Calculated properties

Calculations on CO adsorbed on Al/Rh-terminated RhAl(110) precovered with 4.0 Al(CH3) per nm² (1.01 nm² cell) with rev-vdW-DF2 yield a nearest-neighbour C_ads–Rh_surf distance of 1.86 Å and an internal C-O bond length of the adsorbate of 1.16 Å.

With r2SCAN+rVV10, we obtain for the band of the Hf-N stretch of N bonded to two C and Hf (mixed with the rock of CH3 bonded to N; 2 modes per cell) at the reacting site after the step Hf-O-H* + Hf(NMe2)4 → Hf-O-Hf(NMe2)3* + HNMe2 (earlier: HfCl4 binds at O-H and loses Cl as HCl, then H2O replaces the grafted group's Cl with OH, releasing HCl (three times)) on (101)-oriented alpha-cristobalite SiO2 with 4.9 Q3 Si-OH surface sites per nm² (1.6 nm² cell) (remark: such values missed their lab check in r2SCAN+rVV10; the product may have lower forms) an intensity-weighted centroid of the harmonic frequencies of 539 cm-1 and a vibrational wavenumber in the harmonic approximation with hydrogen exchanged for deuterium of 478 cm-1.

With r2SCAN with HSE06 band edges, we obtain for Ga-site W (W_Ga) in Al3GaP4 [#215] (an ordered alloy, with the pure elements as reservoirs) (remark: not checked against measurements) a defect formation enthalpy with the Fermi energy at midgap of 3.08 eV and a thermodynamically stable charge state at EF = E_VBM + Eg/2 of 1 e.

Calculations on gaseous Y(MeCp)3 (name: tris(methylcyclopentadienyl)yttrium) with G0W0@ωB97X-D3(BJ)//ωB97X-D3(BJ) (remark: not checked against measurements) yield a BE of occupied level 13 (levels counted from the highest, degeneracies grouped) of 17.8 eV, a BE of occupied level 14 (levels counted from the highest, degeneracies grouped) of 21.0 eV, a BE of occupied level 15 (levels counted from the highest, degeneracies grouped) of 21.9 eV, a BE of occupied level 16 (levels counted from the highest, degeneracies grouped) of 23.6 eV, a BE of occupied level 17 (levels counted from the highest, degeneracies grouped) of 26.3 eV and a BE of occupied level 18 (levels counted from the highest, degeneracies grouped) of 31.3 eV.